RbNaPtTe2 (Pmmn)
functional: r2SCAN+rVV10
density: 6.08 g/cm³
cohesive energy: 3.46 eV/atom

Rh4Y3Zr (P4/mmm, tetragonal)
functional: DFT-r2SCAN
density: 8.23 g/cm³
energy above competing phases: 8 meV/atom
cohesive energy: 5.84 eV/atom
states at Fermi level: 0.50 per eV per atom

MnNiSi (F-43m, cubic)
functional: DFT-PBE
density: 5.80 g/cm³
energy above competing phases: 239 meV/atom
cohesive energy: 4.64 eV/atom
states at Fermi level: 0.32 per eV per atom

RbBF4 (R3m)
functional: DFT-r2SCAN
density: 3.06 g/cm³
energy above competing phases: 23 meV/atom
cohesive energy: 4.97 eV/atom